DFT results

With r2SCAN, we obtain for (V_O + H) near the interface of amorphous SiO2 with overlying monoclinic HfO2(001) (0.7 Å inside the m-HfO2 layer, measured from interface 1) (remark: one site in one model; a metastable level in HSE06; the passivant doesn't stay bonded at the defect; a nearby site is lower; a lower state of another sort isn't counted; includes a wider rearrangement of the stack; its depth differs with its charge; the same calculation in HSE06 missed its lab check) a trap energy above the monoclinic HfO2 valence band, +3/+2 transition of 4.37 eV.
Calculations on the aqueous cleavage of the Si-Si bond of SiH(OSiH3)2-SiH3 (a cluster model of silicon's native oxide) by HF with H3O⁺ (3 further explicit waters, etchant at 1 mol/L, its parts already together, associative path) with ωB97M-V/C-PCM//B3LYP-D4 (remark: this method missed its lab check; the change with temperature is unreliable) yield a log₁₀(k_TST/s⁻¹) per bond (80 °C, [preassociated etchant] = 1 M) of -10.3.
Calculations on the reaction CH3* + H* → CH4(g) (recombinative desorption) at neighbouring atoms of two dimers in one row (Ge-CH3 and Ge-H) on otherwise H-covered Ge(001)-2×1 (2.56 nm² cell) with transition-state theory on RPBE//r²SCAN+rVV10 (remark: r2SCAN+rVV10 missed its lab check on barriers) yield a common logarithm of the reaction rate constant over the barrier (s⁻¹) at T = 300 °C of -6.2, a common logarithm of the reaction rate constant over the barrier (s⁻¹) at T = 400 °C of -3.3 and a common logarithm of the reaction rate constant over the barrier (s⁻¹) at T = 500 °C of -1.2.
With optB88-vdW//rev-vdW-DF2, we obtain for Al(CH3)2Cl adsorbed on the PF3-precovered (3.3 nm⁻²), Al/Co-terminated CoAl(110) surface (lateral cell area: 0.91 nm²) (remark: the same calculation in rev-vdW-DF2 missed its lab check on clean surfaces; an adsorbate has partly split; an adsorbed state may be short-lived; it may split as it lands) a weakening of adsorption relative to the clean surface (positive if weaker) of 0.28 eV.
Calculations on adsorbed Al(CH3)3 on Rh(211) with preadsorbed CH3 at 7.5 per nm² (lateral cell area: 1.07 nm²) with r²SCAN+rVV10//rev-vdW-DF2 (remark: the same calculation in rev-vdW-DF2 missed its lab check on clean surfaces; an adsorbed state may be short-lived; it may split as it lands; the slab's lower magnetic state isn't used; it binds differently on the clean surface) yield a weakening of adsorption relative to the clean surface (positive if weaker) of 2.28 eV.
Calculations on the reaction Ti(N(CH3)2)2Cl2* → Ti(N(CH3)2)2Cl* + Cl* on Al-terminated γ-TiAl(110) precovered with 6.6 H per nm² (lateral cell area: 1.37 nm²) with harmonic transition-state theory on RPBE//rev-vdW-DF2 (remark: the layer rearranges into a lower form than its reference; counts from the reactant's rearranged layer; may be too fast, as any rise to the separated fragments isn't counted) yield a log10(k_1/s⁻¹), forward step, T = 200 °C of 9.2, a log10(k_1/s⁻¹), forward step, T = 300 °C of 9.9 and a log10(k_1/s⁻¹), forward step, T = 400 °C of 10.5.
Calculations on a shorted metal-ferroelectric-metal structure of Pca2_1 ZrO2(111) with Ru(0001) as top and bottom electrodes (6 cation planes thick, hcp Ru strained to fit the film, abrupt single-domain model, polarization counted from cubic fluorite, with 1/2 O removed and 1/2 N added for each outermost cation at its top interface, polarized away from the top interface) with LDA on r²SCAN+rVV10 geometries (remark: the same calculation in HSE06 missed its lab check) yield an n-type Schottky barrier with polarisation pointing away from the interface of 1.27 eV, an electron barrier height for polarization directed toward the interface of 1.54 eV, a hole SBH at the interface on the tail side of the polarization vector of 2.50 eV and a p-type Schottky barrier with polarisation pointing towards the interface of 2.24 eV.
With ωB97X-D3(BJ), we obtain for the post-reaction complex for the gas-phase ligand metathesis BHBr2 + AlH3 → BH2Br + AlH2Br (spin multiplicity 1) an Al-Br internuclear distance for the bond formed in going from reactants to products of 2.24 Å and a Mayer bond order of the new Al–Br bond made by the reaction of 1.19.
Calculations on a Zn atom (neighbours O at 1.98, 1.99 and 2.04 Å; H at 1.72 Å; nearest metal Zn at 2.95 Å; 1.72 Å from the defect) at an O vacancy holding one H (charge 0; as H on metal; the missing O was bonded to 1 In, 1 Ga and 2 Zn; nearest metals Ga at 1.6 Å, In at 2.0 Å, Zn at 2.6 Å, Zn at 2.7 Å and Zn at 2.7 Å) in a-In–Ga–Zn–O with cation ratio In:Ga:Zn = 5:1:6 with r2SCAN (remark: not checked against measurements; a learned potential made the glass; it may ionize in a larger cell; the isotropic part lacks core polarization; this form is never the stable one in HSE06) yield a Fermi contact term a_iso for ⁶⁷Zn of 31.8 MHz, a ⁶⁷Zn hyperfine principal value (smallest in magnitude) of 29.2 MHz, a zinc-67 principal hyperfine parameter A of intermediate magnitude of 29.5 MHz and a ⁶⁷Zn hyperfine principal value (largest in magnitude) of 36.6 MHz.
With HSE06, we obtain for an N dangling bond (backed by two Si and one Ga) near the interface of Si3N4 on the polar faces of GaN (1.3 Å into the amorphous Si3N4 from interface 1, the Ga face, (0001), of GaN against Si3N4) (remark: one site in one model) a net spin magnetic moment in charge state +1 of 0.00 μ_B, a distance from the N atom to its nearest bonded neighbor, Si, in the +1 charge state of 1.728 Å and an IAO atomic charge of N for the defect in charge state +1 of -0.99 e.
Calculations on manganese as an impurity at the Σ = 11 (332) symmetrical tilt boundary about [1-10] in b.c.c. molybdenum (solute in place of Mo, solute density per area 1.07 nm⁻²) with r2SCAN (remark: the functionals differ on the solute's moment) yield a magnetic moment of the Mn impurity of 2.73 μ_B.
Calculations on a Ga atom (neighbours O at 1.92, 1.94 and 2.05 Å; H at 1.70 Å; nearest metal Ga at 2.54 Å; 1.7 Å from the defect) at an O vacancy holding one H (charge -1; as H on metal; the missing O was bonded to 2 In and 2 Ga; nearest metals Ga at 1.9 Å, In at 2.1 Å, In at 2.2 Å, Ga at 2.3 Å and Ga at 3.6 Å) in non-crystalline In-Ga oxide of metal composition In:Ga = 1:1 with HSE06 on r²SCAN geometries (remark: such values missed their lab check; a learned potential made the glass; metals trap two of the electrons, and in HSE06 such forms are almost never as stable as charge +1) yield a ⁷¹Ga QCC (C_Q) of 19.0 MHz and a quadrupolar asymmetry parameter η_Q of 0.73.